Simulation summary

compound, space group, system, functional, remark, result
bare (1̄11) surface of monoclinic ZrO₂, -, "reaction AlMe2(OiPr) → AlMe(OiPr)* + Me* (dissociative adsorption), computational cell spanning 1.33 nm^2", rev-vdW-DF2//r²SCAN+rVV10, r2SCAN+rVV10 missed its lab check on barriers, activation barrier (from the adsorbed state) 0.64 eV; transition-state energy (relative to the separated reactants) -2.28 eV; reverse barrier 0.26 eV
α-Al₂O₃, -, "Ga atom occupying an Al lattice site paired with a Hf atom occupying an Al lattice site (Ga_Al–Hf_Al), charge 0, spin 1/2, about C3 symmetry, nucleus: Al with 6 O at 1.84 to 1.99 Å, 3.37 Å from the atom with the most spin, mean of 3 alike", HSE06, this charge is never the stable one, quadrupole coupling eQVzz/h of ²⁷Al -3.05 MHz; field-gradient asymmetry η 0.86; net spin on the atom (in its Voronoi cell) 0.001 electrons; net p spin on the atom (in its PAW sphere) 0.001 electrons
vacant Ge site near the interface between a SiO₂ layer and the underlying Si₀.₅Ge₀.₅(001) held at the in-plane lattice constant of Si, -, "at a depth of 9.0 Å in the Si₀.₅Ge₀.₅ from interface 2, with 2 Ge + 2 Si as nearest neighbors", r2SCAN, one site in one model; one charge is only metastable; a nearby site is lower; a lower state of another sort isn't counted; the same calculation in HSE06 missed its lab check, transition level above valence band of Si0.5Ge0.5 (+1/0) -0.36 eV
wurtzite AlN, "P6₃mc, No. 186", "Be atom occupying an Al lattice site paired with a Sc atom occupying an Al lattice site (Be_Al–Sc_Al), charge +1, C1 symmetry, atom: the defect's Be, with 3 N as neighbours", PBEsol at r²SCAN's lattice, -, "single-atom (Einstein) wavenumber (stiffest axis, with all other atoms held, 72-site cell, one k-point) 589 cm-1"
the reaction Ti(CH3)Cl3* + Si* → Ti(CH3)Cl2* + SiCl* on Si/Ti-terminated C54-TiSi2(131) (axes a < b < c), -, -, r²SCAN+rVV10//rev-vdW-DF2, this method puts whole depositions too far uphill, reaction energy (each species adsorbed separately) -0.04 eV
a-InGaO (In:Ga = 1:2), -, "O atom (bonded to 3 In and 1 Ga; to 2 In and 1 Ga without the defect; 2.84 Å from the defect) at an O vacancy with one H 3.6 Å away (charge -1; as H on metal; the missing O was bonded to 1 In and 2 Ga; the metals nearest to the vacant site are In at 1.5 Å, Ga at 1.7 Å, In at 2.5 Å, Ga at 3.0 Å and Ga at 3.3 Å)", r2SCAN, "such values missed their lab check; a learned potential made the glass; metals trap two of the electrons, and in HSE06 such forms are almost never as stable as charge +1", quadrupole coupling C_Q of ¹⁷O -1.56 MHz; field-gradient asymmetry η 0.75
an intermediate of the gas-phase oxidative addition RuH2(PF3)3 + SiH4 → RuH3(SiH3)(PF3)3, -, "singlet, with both the old and the new bonds", ωB97X-D3(BJ), -, Si-H distance (bond that the reaction breaks) 2.03 Å; Si-H Mayer bond order (bond that the reaction breaks) 0.22; Ru-Si distance (bond that the reaction forms) 2.42 Å; Ru-Si Mayer bond order (bond that the reaction forms) 0.66; Ru-H distance (bond that the reaction forms) 1.64 Å; Ru-H Mayer bond order (bond that the reaction forms) 0.65
single Sb adatom on β-Si3N4(10-10) with 4.5 NH2 and 4.5 NH per nm², -, no chemical reaction with the support, rev-vdW-DF2, the same calculation in r2SCAN+rVV10 missed its lab check, binding energy against the free atom (positive if bound) 0.57 eV
α-cristobalite SiO2(101) with 4.9 single silanols per nm², -, "etch step (*O)3Si(NH2) + HF(g) + H2O(g) → (*O)2SiF(NH2) + *OH + H2O(g) (HF breaking the Si-O back bond, with H2O as the proton's relay), 1.63 nm² cell", HSE06-D3(BJ)//r²SCAN+rVV10 with a CCSD(T) cluster correction, r2SCAN+rVV10 missed its lab check on barriers, transition-state energy (relative to the separated reactants) 0.00 eV; reverse barrier (from the adsorbed products) 0.14 eV
"zinc-blende ZnS(110) with 1 ML of H₂S (one per surface Zn), one-third dissociated into SH and H", -, "band of the S-H stretch of weakly hydrogen-bonded SH bonded to three Zn (one mode per cell) at the reacting site before the step S-H* + HfCl4 → S-HfCl3* + HCl, slab model with a cell area of 1.2 nm²", r²SCAN+rVV10, rough for a hydrogen-bonded group, anharmonic wavenumber (Morse estimate) 2427 cm-1
Ni₂Si (nickel silicide), "Pnma, No. 62", "Cu impurity, chemical potentials bounded by the elemental phases or spontaneous vacancy formation, competing compounds not considered", PBEsol on r²SCAN geometries, the same calculation in r2SCAN missed its lab check, "equilibrium activation energy of diffusion by Ni vacancies, from its most stable site (Ni-rich) 3.56 eV; equilibrium activation energy of diffusion by Ni vacancies, from its most stable site (Si-rich) 1.50 eV"
P at the Si site with added H near the interface of a HfO₂/SiO₂ bilayer on Si₀.₇₅Ge₀.₂₅(001) strained to match Si, -, "3.1 Å inside Si₀.₇₅Ge₀.₂₅ from interface 1, the top Si₀.₇₅Ge₀.₂₅ (001) surface capped by SiO₂", HISS, one site in one model; the passivant doesn't stay bonded at the defect; its depth differs with its charge; not checked against measurements, binding energy (positive if bound) relative to a free H atom (Fermi level at mid-gap of Si0.75Ge0.25) 1.54 eV; binding energy (positive if bound) relative to a free H atom (Fermi level at the CBM of Si0.75Ge0.25) 2.12 eV
gas-phase ligand exchange between HfHF₃ and SiH₄ to form HfH₂F₂ and SiH₃F, -, -, ωB97M-V//ωB97X-D3(BJ), not checked against measurements, reaction enthalpy at 298 K 105.1 kJ/mol; Gibbs energy of reaction at 100 °C and 1 bar 99.5 kJ/mol; Gibbs energy of reaction at 200 °C and 1 bar 98.0 kJ/mol; Gibbs energy of reaction at 300 °C and 1 bar 96.4 kJ/mol; Gibbs energy of reaction at 400 °C and 1 bar 94.9 kJ/mol
"ScF₃(100), fivefold site", -, "reaction Sc* + THF(g) → Sc(THF)* at a top Sc atom (originally bonded to 5 F), in-plane supercell area: 1.62 nm2", RPBE//r²SCAN+rVV10, not checked against measurements; includes a rearrangement of the surface, reaction energy of the ligand's uptake -0.82 eV
fluorite CaF₂, -, "H interstitial defect (Hᵢ), charge +1, D2h symmetry, local vibrational mode: the 2nd highest of 3, a bend or wag of H across its bonds to F and F", RPBE at r²SCAN's lattice, -, harmonic wavenumber 1608 cm-1
a layer of atomic F on the Al-terminated γ-TiAl(110) surface, -, "indices of the four-atom cell, 10.2 F atoms/nm²", rev-vdW-DF2, this method missed its lab check on pure metals, "mean adsorption energy per F atom (F taken from gaseous HF minus ½ H2, negative if exothermic) -1.76 eV"
bare Ni(111), -, "ordered monolayer of the alkyne C10H18 (R-C≡CH → RCC* + ½ H2, R = octyl), 5.5 molecules per nm², 2 per cell", rev-vdW-DF2, this kind of calculation missed its lab check; such changes were mostly too negative, change in work function on coating -1.53 eV
gas-phase dissociative ionization e⁻ + CoCp(C2Me2)(CO) → CoCp(CO)⁺ + MeC≡CMe + 2 e⁻, -, C2Me2: 2-butyne, B2GP-PLYP-D3(BJ)//ωB97X-D3(BJ), not checked against measurements; the double hybrid and the other functionals disagree; a ground state's spin is unsure, thermochemical threshold energy at 0 K 9.60 eV
Ru, "Fm3̄m, No. 225", "biaxial tension, ε_xx = ε_yy, σ_zz = 0, z ⊥ (110)", RPBE, not checked against measurements; in r2SCAN an instability sets in before the peak, ideal biaxial strength (first peak of the true stress) 40.0 GPa; engineering biaxial strain at the peak stress 14 %
interfacial Mn in the Rh(111)/two-layer graphene coincidence supercell, -, "1 solute atom/0.81 nm², supercell matching 13:16 surface cells, rotation θ = 13.9°, ε(graphene) = -1.6%, -1.6%", r²SCAN+rVV10, "not checked against measurements; an idealized interface, with no sites tried inside the graphene", segregation energy from a substitutional site in bulk Rh (negative if bound) (most stable site) -0.27 eV
Ti-O bond-breaking reaction in aqueous etching of Ti silicate by the F⁻ ion (cluster model TiF₃-OSi(OH)₃), -, "3 additional explicit waters, etchant concentration 1 mol L⁻¹, via initial coordination of the entering ligand to the metal, not the lowest route located", ωB97M-V/C-PCM//B3LYP-D4, "this method missed its lab check; the vibrations don't confirm a saddle; the metal has fewer neighbors than in many solids, so may react far more easily than its film; the metal may hold too few waters; ωB97M-V's barriers on metals are below measured ones; forms with a further bridge, which can be much lower, were left out", Gibbs energy barrier at 25 °C (largest rise from the reactants or any minimum reached first) 50.7 kJ/mol
HfZrO4, Pc, "W on Hf's site next to interstitial H, net spin 2 μB at charge -1 and 1 μB at charge -2, in a metastable form at charge -2", r2SCAN, the host also self-traps holes; such values missed their lab check, emission width at 0 K (hole capture at charge -2) 0.46 eV
anatase TiO₂, -, "Ti vacancy defect (v_Ti), total magnetization (μB): 2 for q = 0, 1 for q = -1, metastable minimum for q = 0", r2SCAN, one charge is never the lowest (negative U); such values missed their lab check, "relaxation energy (charge -1, from the geometry of charge 0) 1.77 eV"
Zr atom dissolved interstitially in amorphous Ta₄N, -, "largest-void insertion with ionic relaxation, mean of the per-site values", r2SCAN, a learned potential made the glass, Bader charge of Zr (at rest) 1.05 e; Bader volume of Zr (at rest) 14.3 Å³; magnetic moment of Zr (at rest) 0 μB; distance from Zr to its nearest atom (at rest) 2.33 Å